Computed values

Within r²SCAN, Si$_3$O$_4$ (P$\bar{1}$) is found to have a ρ of 2.16 g/cm³, a ΔE vs. competing phases of 88 meV atom⁻¹ and a cohesive energy per atom of 6.13 eV/atom.

Ba$_8$In$_6$O$_{17}$ (C2/m) was studied in r²SCAN, where its ρ equals 6.22 g/cm³, its ΔE vs. competing phases equals 80 meV atom⁻¹ and its cohesive energy per atom equals 4.85 eV/atom.

V$_3$Cr$_3$Ge$_2$ (R3m) was studied in r²SCAN, where its ρ equals 7.03 g/cm³, its cohesive energy per atom equals 4.22 eV/atom and its electronic density of states at the Fermi level N(E$_F$) equals 0.327 per eV per atom.

Within r²SCAN, SrAg$_2$As$_2$O$_7$ (P1) is found to have a ρ of 5.25 g/cm³ and a cohesive energy per atom of 4.23 eV/atom.

Within r²SCAN, YAl$_3$O$_6$ (C2/c) (nonmagnetic calculation) is found to have a ρ of 4.14 g/cm³ and a cohesive energy per atom of 6.64 eV/atom.

Y$_4$MnN$_5$ (Immm) was studied in r²SCAN, where its ρ equals 5.84 g/cm³, its ΔE vs. competing phases equals 42 meV atom⁻¹ and its cohesive energy per atom equals 6.01 eV/atom.

Within r²SCAN, TiFeCoSi (Fm$\bar{3}$m) is found to have a ρ of 6.86 g/cm³, a ΔE vs. competing phases of 36 meV atom⁻¹, a cohesive energy per atom of 5.26 eV/atom and an electronic density of states at the Fermi level N(E$_F$) of 0.24 per eV per atom.

Within r²SCAN, Ba$_2$Sb$_2$Te$_5$ (Pnnm) is found to have a ρ of 5.63 g/cm³, a ΔE vs. competing phases of 4 meV atom⁻¹ and a cohesive energy per atom of 3.29 eV/atom.

Within r²SCAN, LiPbNdIrO$_6$ (P2$_1$) is found to have a ρ of 7.66 g/cm³ and a ΔE vs. competing phases of 96 meV atom⁻¹.

Mg6Bi3As (Ia-3) was studied in r²SCAN, where its ρ equals 4.83 g/cm³, its ΔE vs. competing phases equals 25 meV atom⁻¹ and its cohesive energy per atom equals 2.41 eV/atom.

Within r2SCAN+rVV10, CuC (P-3m1) is found to have a ρ of 6.27 g/cm³, a ΔE vs. competing phases of 20 meV atom⁻¹, a cohesive energy per atom of 5.90 eV/atom and an electronic density of states at the Fermi level N(E$_F$) of 0.15 per eV per atom. As measured, CuC (face-centered tetragonal, CaC2-like) has a density of 4.62 g/cm³ (pycnometry).

Within r2SCAN+U, SrFe$_2$SiO$_5$ (C2/c) is found to have a ρ of 3.69 g/cm³ and a ΔE vs. competing phases of 106 meV atom⁻¹.

Within r²SCAN, YAuZn$_4$ (P$\bar{6}$m2) is found to have a ρ of 8.77 g/cm³, a ΔE vs. competing phases of 17 meV atom⁻¹, a cohesive energy per atom of 2.67 eV/atom and an electronic density of states at the Fermi level N(E$_F$) of 0.33 per eV per atom.

Within r²SCAN, WFe (P6$_3$/mmc) is found to have a ρ of 14.54 g/cm³, a ΔE vs. competing phases of 235 meV atom⁻¹, a cohesive energy per atom of 6.08 eV/atom and an electronic density of states at the Fermi level N(E$_F$) of 0.86 per eV per atom.

bismuthinite (Bi$_2$S$_3$) (Pnma) (nonmagnetic calculation) was studied in r2SCAN+rVV10, where its ρ equals 6.37 g/cm³ and its cohesive energy per atom equals 3.30 eV/atom. Experimentally, Bi2S3 (Pnma) has a density of 6.73 g/cm³ and a cohesive energy of 1393.7 kJ/mol (298.15 K, enthalpy of atomisation at 298 K).

Ag$_3$InHfO$_5$ (P31m) was studied in r2SCAN+rVV10, where its ρ equals 7.90 g/cm³, its ΔE vs. competing phases equals 29 meV atom⁻¹ and its cohesive energy per atom equals 5.00 eV/atom.